α-cristobalite SiO2(101) with 4.9 single silanols per nm², C atom (bonded to 3 H and O; one of 4 alike) of intact adsorbed Hf(OMe)4, coverage 0.61 per nm² / HSE06 ΔSCF on r²SCAN+rVV10 geometries (remark: not checked against measurements) / C 1s core-level shift vs. C bonded to 3 H and O in gaseous hafnium tetramethoxide: -0.59 eV